Calculated properties

According to r2SCAN+rVV10, the ligand transfer O* + Hhfac → O-H* + hfac*, which hands hfac to a top Cu atom (originally bonded to 3 O) on clean CuO(111) slab (1.39 nm² cell) (remark: not checked against measurements; r2SCAN+rVV10 distorts this crystal's cell) has an adsorption energy before reaction (negative if bound) of -1.19 eV, a reaction energy (from the separated reactants to the product) of -2.29 eV and a reaction energy (from the separated reactants to the product, in the surface's lowest form found) of -2.42 eV.

According to r2SCAN+rVV10, the reaction SiH4(g) → SiH3* + H* (dissociative adsorption) at the two atoms of one dimer (bare Si and bare Si) on clean silicon (001) 2×1 surface with one phosphorus atom just beneath the site (2.36 nm² cell) (remark: not checked against measurements) has an adsorption energy before reaction (negative if bound) of -0.37 eV and a reaction energy (from the separated reactants to the product) of -2.34 eV.

According to HSE06-D3(BJ)//r2SCAN+rVV10, the reaction Si-H* + BCl3 → Si-BCl2* + HCl (ligand exchange on a hydrogen-ended surface) on H-terminated Si(111) (one H per surface Si atom) (1.15 nm² cell) (remark: not checked against measurements) has an adsorption energy before reaction (negative if bound) of -0.34 eV, a reaction energy (from the separated reactants to the separated products) of 0.47 eV, a reaction energy (from the separated reactants to the adsorbed products, before desorption) of 0.29 eV and a desorption energy of the gaseous product of 0.18 eV.

According to rev-vdW-DF2//r2SCAN+rVV10, the reaction C2H2(g) → C2H2* (addition to dangling bonds; one C atom bonds to the bare site) at a bare Si atom at a step's edge on otherwise hydrogen-covered (000-1) face of 4H-SiC with bilayer steps (a neighbouring Si bears H, 2.62 nm² cell) (remark: not checked against measurements) has an adsorption energy before reaction (negative if bound) of -0.23 eV and a reaction energy (from the separated reactants to the product) of -1.08 eV.

According to r2SCAN+rVV10, the reaction OH* + aniline → NHPh* + H2O (surface group's replacement) on a-SiO$_2$ with 4.1 OH/nm² (1.45 nm² cell) (remark: not checked against measurements; one patch of a glass that a learned potential made) has an adsorption energy before reaction (negative if bound) of -1.13 eV, a reaction energy (from the separated reactants to the separated products) of 0.39 eV, a reaction energy (from the separated reactants to the separated products, at the best site found) of 0.16 eV, a reaction energy (from the separated reactants to the adsorbed products, before desorption) of -0.11 eV and a desorption energy of the gaseous product of 0.51 eV.

According to r2SCAN+rVV10, the reaction MoF6 → MoF5* + F* (dissociative adsorption) on clean (110) surface of Mo (1.12 nm² cell) (remark: not checked against measurements) has an adsorption energy before reaction (negative if bound) of -3.39 eV.

At the rev-vdW-DF2//r2SCAN+rVV10 level, the ligand transfer F* + BCl3 → Cl* + BFCl2, which hands Cl to a top Zr atom (originally bonded to 5 F and 3 O; already with 2 Cl in place of as many F) on surface-fluorinated monoclinic ZrO$_2$(-111) (F coverage: 18.0 atoms/nm²) (1.33 nm² cell) (remark: not checked against measurements; the starting surface has a lower form; the surface is metastable, as it has a lower form) shows an adsorption energy before reaction (negative if bound) of -0.39 eV.

At the ωB97M-V//r2SCAN+rVV10 level, the reaction Ga(CH3)3(g) + H* → Ga(CH3)2* + CH4(g) (exchange with a surface group; the molecule's C atom bonds to the surface group's H atom, and the rest of the molecule stays on the surface) at a surface N adatom on H-covered AlN(0001) with a 2×2 N-adatom reconstruction (1.00 nm² cell) (remark: not checked against measurements) shows an adsorption energy before reaction (negative if bound) of -1.03 eV, a reaction energy (from the separated reactants to the separated products) of -0.94 eV, a reaction energy (from the separated reactants to the adsorbed products, before desorption) of -1.25 eV and a desorption energy of the gaseous product of 0.30 eV.

At the RPBE//r2SCAN+rVV10 level, the reaction MoO2Cl2 → MoO2Cl* + Cl* (dissociative adsorption) on unpassivated GaAs(110) surface (1.35 nm² cell) (remark: not checked against measurements) shows an adsorption energy before reaction (negative if bound) of -0.11 eV and a reaction energy (from the separated reactants to the product) of -0.37 eV.

According to RPBE//r2SCAN+rVV10, the reaction N-BCl2* + N2H4 → N-BCl(NHNH2)* + HCl (co-reactant's ligand exchange; following N-H* + BCl3 → N-BCl2* + HCl; the grafted B is bonded to one NH of the surface) on (0001) surface of β-Si$_3$N$_4$ covered by 6.0 NH$_2$ and 6.0 NH per nm² (1.50 nm² cell) (remark: not checked against measurements) has an adsorption energy before reaction (negative if bound) of -0.39 eV, a reaction energy (from the separated reactants to the separated products) of 0.00 eV, a reaction energy (from the separated reactants to the adsorbed products, before desorption) of -0.09 eV and a desorption energy of the gaseous product of 0.09 eV.

According to RPBE//r2SCAN+rVV10, the etch step F2(g) → F (on a further Ge) + F (on its neighbour Ge and a further Ge), with the surface's Ge-Ge parted (the first reaction of F2 near the Si-Ge back bond of (*Ge)2SiF2; once the site has reacted with 1 F2) on Si$_{0.5}$Ge$_{0.5}$(100)-(2×1) slab with every dimer atom bonded to a single F (at a site where one Ge atom starts bonded to Si at 2.37, Ge at 2.43, Ge at 2.44, Ge at 2.44 Å, 1.22 nm² cell) (remark: not checked against measurements; one random arrangement of the alloy) has an adsorption energy before reaction (negative if bound) of 0.19 eV and a reaction energy (from the separated reactants to the product) of -3.79 eV.

According to r2SCAN+rVV10, the ligand transfer F* + Si(CH3)4 → CH3* + SiF(CH3)3, which hands CH3 to a top Sn atom (originally bonded to 6 F) on SnF$_4$(001) (1.65 nm² cell) (remark: not checked against measurements) has an adsorption energy before reaction (negative if bound) of -0.32 eV and a reaction energy (from the separated reactants to the separated products) of -1.53 eV.

At the ωB97M-V//r2SCAN+rVV10 level, the reaction Ge-H* + SiMe3(NMe2) → Ge-SiMe3* + HNMe2 (ligand exchange on a hydrogen-ended surface) on Ge(111), with one H on each top Ge atom (1.25 nm² cell) (remark: not checked against measurements) shows an adsorption energy before reaction (negative if bound) of -0.47 eV, a reaction energy (from the separated reactants to the separated products) of -0.05 eV, a reaction energy (from the separated reactants to the adsorbed products, before desorption) of -0.42 eV and a desorption energy of the gaseous product of 0.37 eV.

According to r2SCAN+rVV10, the ligand transfer F* + Sn(acac)2 → acac* + SnF(acac), which hands acac to a top Al atom (originally bonded to 4 F and 2 O) on amorphous AlOF (1.39 nm² cell) (remark: not checked against measurements; one site of one small amorphous model; the starting site has a lower form) has an adsorption energy before reaction (negative if bound) of -1.91 eV, a reaction energy (from the separated reactants to the adsorbed products, before desorption) of 0.21 eV and a reaction energy (from the separated reactants to the separated products, in the surface's lowest form found) of -0.91 eV.

According to HSE06-D3(BJ)//r2SCAN+rVV10, the reaction O-H* + W(NtBu)2(NMe2)2 → O-W(NtBu)2(NMe2)* + HNMe2 (first ligand exchange) on hydroxylated α-Al2O3(0001), with 15.3 bridging OH per nm² (1.37 nm² cell) (remark: not checked against measurements) has an adsorption energy before reaction (negative if bound) of -1.15 eV and a reaction energy (from the separated reactants to the separated products, at the best site found) of -1.69 eV.

According to rev-vdW-DF2//r2SCAN+rVV10, the reaction SiH4(g) → SiH3* + H* (dissociative adsorption; SiH3 goes to the Sn atom and H to the Ge atom) at the two atoms of one dimer (bare Ge and bare Sn) on clean Ge(001)-2×1 (2.56 nm² cell) (remark: not checked against measurements) has an adsorption energy before reaction (negative if bound) of -0.26 eV and a reaction energy (from the separated reactants to the product, at the best site found) of -0.84 eV.

At the rev-vdW-DF2//r2SCAN+rVV10 level, the etch step NF3(g) → F (on 1 Al) + NF2 (on 2 Al) (NF3 breaking its N-F bond) on adsorbate-free Al(111) (1.10 nm² cell) (remark: not checked against measurements) shows an adsorption energy before reaction (negative if bound) of -0.11 eV and a reaction energy (from the separated reactants to the product) of -3.94 eV.

According to r2SCAN+rVV10, the reaction MoO2Cl2 → MoO2Cl* + Cl* (dissociative adsorption) on bare monoclinic HfO$_2$(-111) (1.31 nm² cell) (remark: not checked against measurements) has an adsorption energy before reaction (negative if bound) of -3.06 eV, a reaction energy (from the separated reactants to the product) of -3.10 eV and a reaction energy (from the separated reactants to the product, at the best site found) of -3.22 eV.

According to r2SCAN+rVV10, the reaction MoO2Cl2 → MoOCl2* + O* (dissociative adsorption) on bare Ru(0001) (1.01 nm² cell) (remark: not checked against measurements) has an adsorption energy before reaction (negative if bound) of -3.69 eV and a reaction energy (from the separated reactants to the product, at the best site found) of -3.50 eV.

According to r2SCAN+rVV10, the ligand transfer O* + BBr3 → O-BBr2* + Br*, which hands Br to a top In atom (originally bonded to 5 O) on bare bixbyite In2O3(111) (1.78 nm² cell) (remark: not checked against measurements) has an adsorption energy before reaction (negative if bound) of -2.90 eV.

At the rev-vdW-DF2//r2SCAN+rVV10 level, the reaction RuCp2 → Ru(C5H5)* + C5H5* (dissociative adsorption) on Ir(111), with a quarter layer of O in fcc hollows (2×2) (1.02 nm² cell) (remark: not checked against measurements) shows an adsorption energy before reaction (negative if bound) of -0.31 eV, a reaction energy (from the separated reactants to the product) of -0.65 eV and a reaction energy (from the separated reactants to the product, at the best site found) of -2.24 eV.

At the HSE06-D3(BJ)//r2SCAN+rVV10 level, the ligand transfer Cl* + HCOOH → HCOO* + HCl, which hands HCOO to a top Zn atom (originally bonded to 4 Cl) on exposed (100) plane of delta-phase ZnCl$_2$ (1.82 nm² cell) (remark: not checked against measurements) shows an adsorption energy before reaction (negative if bound) of -0.42 eV, a reaction energy (from the separated reactants to the separated products) of 0.33 eV, a reaction energy (from the separated reactants to the adsorbed products, before desorption) of 0.04 eV and a desorption energy of the gaseous product of 0.28 eV.

According to RPBE//r2SCAN+rVV10, the reaction B2H6(g) → BH3* + BH3(g) (dissociative adsorption; one BH3 stays on the Ga atom) at the two atoms of one dimer (bare Si and bare Ga) on otherwise H-covered Si(001)-2×1 (2.36 nm² cell) (remark: not checked against measurements) has an adsorption energy before reaction (negative if bound) of 0.12 eV and a reaction energy (from the separated reactants to the separated products) of 0.62 eV.